Computed values

| formula | space group | method | result |
|---|---|---|---|
| RhBiSr3O6 | R-3c | r2SCAN meta-GGA | effective hole mass parallel to the ab plane 3.8 m_e; mh* (∥ c) 1.4 m_e |
| K2Rb2OAt2 | I4/mmm | r²SCAN+rVV10 | effective hole mass parallel to the ab plane 1.6 m_e |
| Ni6OF11 | P1 | r²SCAN+U | a-axis hole mass mh,a 4.5 m_e; hole effective mass at 2° from the c axis 32 m_e |
| HfPr2S5 | Pnma | r2SCAN meta-GGA | mh* (∥ c) 0.46 m_e; effective hole mass parallel to b 0.67 m_e; a-axis hole mass mh,a 1.2 m_e |
| Li2BaThBr8 | P2/m | r²SCAN+rVV10 | hole effective mass along a direction 8° from [10−1] 1.3 m_e; hole effective mass along a direction 8° from [101] 14 m_e; effective hole mass parallel to b 34 m_e |
| PuRaF6 | R-3m | r2SCAN meta-GGA | effective hole mass parallel to the ab plane 42 m_e; mh* (∥ c) 39 m_e |
| SrAs2O6 | P6_3/mcm | r2SCAN meta-GGA | effective hole mass parallel to the ab plane 9.8 m_e; mh* (∥ c) 2.6 m_e |
| GaMnICl4 | C2/m | r²SCAN+U+rVV10 | a-axis hole mass mh,a 2.3 m_e; effective hole mass parallel to b 7.5 m_e |
| CaTl3Rb3Cl8 | R-3m | r²SCAN+rVV10 | effective hole mass parallel to the ab plane 1.6 m_e; mh* (∥ c) 6.1 m_e |
| FeMnLaCaO6 | Pc | r²SCAN+U | effective hole mass parallel to b 0.81 m_e; hole mass 2° off the a-axis 0.82 m_e; hole effective mass at 2° from the c* axis 1.8 m_e |
| ZnCa2N2 | C2/m | r2SCAN meta-GGA | hole mass 10° off the a-axis 0.64 m_e; hole effective mass at 10° from the c* axis 2.0 m_e; effective hole mass parallel to b 7.6 m_e |
| RbLi6NpO6 | R-3m | r2SCAN meta-GGA | effective hole mass parallel to the ab plane 19 m_e; mh* (∥ c) 20 m_e |
| Li2KSbS4 | I-42m | r2SCAN meta-GGA | effective hole mass parallel to the ab plane 2.8 m_e; mh* (∥ c) 2.4 m_e |
| Zn5K2As4 | Cmcm | r2SCAN meta-GGA | a-axis hole mass mh,a 0.21 m_e; effective hole mass parallel to b 0.96 m_e; mh* (∥ c) 1.1 m_e |
| RhTlKF6 | P312 | r2SCAN meta-GGA | effective hole mass parallel to the ab plane 14 m_e |
| IrCuAcO5 | P-1 | r2SCAN meta-GGA | hole effective mass along a direction 5° from [10−1] 1.0 m_e; hole effective mass along a direction 21° from [101] 3.8 m_e |